## bare amorphous Al<sub>2</sub>O<sub>3</sub> substrate, tetrakis(dimethylamido)hafnium adsorbed on a full inhibitor layer of aniline (bound by aniline → C6H6N* + H*; 2.7 per nm²), less one molecule per cell,, 1.11 nm² supercell
r2SCAN+rVV10 results
remark: one patch of a glass that a learned potential made
shortest distance from the molecule's H to the surface's Al: 2.50 Å
height of the precursor's Hf above the undisturbed layer's top heavy atom: -0.8 Å
net Bader charge of the adsorbed molecule: 0.01 e